compound & space group & case & theory & remark & result \\
\hline
diamond cubic Si & Fd-3m & C on Si's site next to Pt on Si's site, charge -1, Cs but nearly C3v symmetry, local vibrational mode: the highest of 2 & r²SCAN & - & harmonic wavenumber 669 cm-1; harmonic wavenumber (64-site cell, one k-point) 664 cm-1; harmonic wavenumber (¹³C in place of ¹²C at the defect's C) 649 cm-1; harmonic wavenumber (³⁰Si in place of ²⁸Si at a Si 1.94 Å from the defect's C) 667 cm-1 \\
SiO₂ (amorphous, surface OH: 4.1 nm⁻²) & - & band of the torsion of OH bonded to Si (mixed with the rock of CH3 bonded to N; the higher in wavenumber of 2 such; one mode per cell) at the reacting site after the step O-H* + SiMe3(NMe2) → O-SiMe2(NMe2)* + CH4, lateral cell size 1.5 nm² & rev-vdW-DF2 & such values missed their lab check in r2SCAN+rVV10; one small patch, and a learned potential made the glass; the product may have lower forms & harmonic wavenumber 1045 cm-1 \\